amorphous Ir30Ta45N25, melt-quenched by DFT (PBEsol) (remark: a learned potential made the glass) => shortest distance from N to the nearest N 2.45 Å, shortest distance from N to the nearest Ir 2.06 Å, shortest distance from N to the nearest Ta 1.92 Å, shortest distance from Ir to the nearest Ir 2.47 Å, shortest distance from Ir to the nearest Ta 2.43 Å, shortest distance from Ta to the nearest Ta 2.54 Å
non-crystalline Ru36W54N10, structure obtained by quenching the liquid by DFT (PBEsol) (remark: a learned potential made the glass) => shortest distance from N to the nearest N 2.47 Å, shortest distance from N to the nearest Ru 1.93 Å, shortest distance from N to the nearest W 1.95 Å, shortest distance from Ru to the nearest Ru 2.41 Å, shortest distance from Ru to the nearest W 2.36 Å, shortest distance from W to the nearest W 2.50 Å